Within r2SCAN molecular dynamics, a recoil event initiated on the antimony sublattice of cubic aluminum antimonide (AlSb) in F-43m (PKA bonded to 4 Al, 144-atom supercell, T = 0 K, recoil about 3° off [100] and 52° from the direction to a bonded neighbor, impact parameter 2.0 Å with the Al atom 4.7 Å ahead, single trajectory at a PKA energy of 13.1 eV) is found to have a ΔE_pot at 7.68 fs (relative to the pristine crystal) of 0.52 eV, a ΔE_pot at 10.2 fs (relative to the pristine crystal) of 0.88 eV, a ΔE_pot at 15.37 fs (relative to the pristine crystal) of 1.70 eV, a ΔE_pot at 23.57 fs (relative to the pristine crystal) of 2.83 eV, a ΔE_pot at 35.59 fs (relative to the pristine crystal) of 4.05 eV and a ΔE_pot at 52.68 fs (relative to the pristine crystal) of 6.16 eV.
Within HSE06 on r2SCAN geometries, a recoil event initiated on the selenium sublattice of tungsten diselenide (WSe2) (2H, PKA with 3 W neighbours, 150 atoms, T = 0 K, r2SCAN+rVV10 lattice, ≈3° from the reverse of one bond vector, 98° from the closest bond vector, θ_c = 133°, passing 2.3 Å from the Se atom 3.0 Å ahead, one run with E_PKA = 10.9 eV) (remark: not checked against measurements) is found to have an excess potential energy ΔE_pot over the pristine lattice at the trajectory's highest-energy snapshot of 9.63 eV.
A recoil event initiated on the nitrogen sublattice of cubic boron nitride (BN) in F-43m (E_PKA = 29.7 eV, one run, T = 0 K, 184 atoms, CN = 4 (B), initial velocity ≈3° off [110] and 33° off the PKA→bonded neighbor vector, impact parameter b = 0.1 Å to N 2.5 Å ahead) was studied in PBEsol on r2SCAN geometries (remark: not checked against measurements), where its excess potential energy ΔE_pot over the pristine lattice at the trajectory's highest-energy snapshot equals 22.92 eV.
Within HSE06 on r2SCAN geometries, a recoil event initiated on the oxygen sublattice of disilicon dinitride oxide (Si2N2O) (sinoite structure, c < b < a, PKA bonded to 2 Si, 200-atom supercell, 0 K, recoil along [-0.15 1 0.99], 64° from the direction to a bonded neighbor, impact parameter 0.7 Å with the O atom 3.3 Å ahead, single trajectory, PKA energy 15.7 eV) (remark: not checked against measurements) is found to have an excess potential energy ΔE_pot over the pristine lattice at the trajectory's highest-energy snapshot of 13.75 eV.
A recoiling S atom in WS2 (2H polytype, bonded to 3 W, 150-atom cell at 0 K, at r2SCAN+rVV10's lattice, kicked along [0.7 0.3 -1 0.48], 31° from pointing at a bonded neighbour, on a line that passes 0.8 Å from the S atom 4.4 Å ahead, one trajectory after a recoil of 56.3 eV) was studied in r2SCAN meta-GGA (remark: not checked against measurements), where its excess potential energy ΔE_pot over the pristine lattice at the trajectory's highest-energy snapshot equals 40.74 eV.